Calculated properties

| formula | symmetry | case | experiment | method | remark | result |
|---|---|---|---|---|---|---|
| zinc-blende-type ZnO alloyed with Na and Al at cation fractions of 8.33% and 8.33%, respectively | - | stress-free, one quasi-random Zn40Na4Al4O48 cell | - | DFT-PBEsol | not checked against measurements | cell parameter a 4.559 Å |
| Cd-doped wurtzite ZnO with Cd on 8.33% of cation sites | - | (0001) film at +3% biaxial strain, one quasi-random Zn44Cd4O48 cell | - | r²SCAN+rVV10 | not checked against measurements | cell parameter a 3.354 Å; c-axis lattice parameter 5.044 Å |
| rutile TiO2 with 1 Ti replaced by Mg and 1 oxygen vacancy in a supercell of 8 formula units | - | lowest arrangement found, (110) film clamped to the lattice of IrO2, space group Cm, the ideal rutile cell's axes a ≤ b | - | DFT-PBEsol | not checked against measurements; for one orientation of the dopants; the film keeps a shear from its dopants' order; its symmetry isn't settled | lattice parameter along the a axis 4.495 Å; length of lattice vector b 4.495 Å; c-axis lattice constant 3.155 Å |
| Sr/Hf co-doped CaTiO3 perovskite (1 Sr replacing Ca and 1 Hf replacing Ti per 8 f.u.) | - | one quasi-random cell, stress-free, space group P1, pseudocubic axes a ≤ b ≤ c | - | DFT-PBEsol | not checked against measurements | lattice parameter along the a axis 3.831 Å; length of lattice vector b 3.846 Å; c-axis lattice constant 3.849 Å; volume per formula unit 56.70 Å³ |
| planar-constrained hexagonal h-GaN with 12.5% of the cations replaced by Li and 25% by Hf | - | stress-free, one quasi-random Ga30Hf12Li6N48 cell | - | DFT (LDA) | not checked against measurements | cell parameter a 3.420 Å; c-axis lattice parameter 4.530 Å |
| rock salt ZnO with Zr on 4.17% of the cation sites and compensating vacancies on 4.17% of the cation sites | - | stress-free, one quasi-random Zn44Zr2O48 cell | - | DFT-r2SCAN | not checked against measurements | cell parameter a 4.277 Å |
| CuAl2 | I4/mcm | C16 structure | a = 6.06, c = 4.87 Å (θ) | RPBE | - | unit-cell edge length a 6.101 Å; c-axis lattice parameter 4.917 Å |
| SrTiO3 (perovskite, 8 f.u.) with Er-for-Ti substitution (×2) and O vacancy (×1) | - | lowest arrangement found, stress-free, space group P1, pseudocubic axes a ≤ b ≤ c | - | DFT (LDA) | not checked against measurements | lattice parameter along the a axis 3.924 Å; length of lattice vector b 3.924 Å; c-axis lattice constant 4.003 Å; volume per formula unit 61.63 Å³; avg. ∠M–X–M (X = anion linking MX₆ octahedra) 160.5 deg; maximum deviation of the cell angles from 90° 0.2 deg |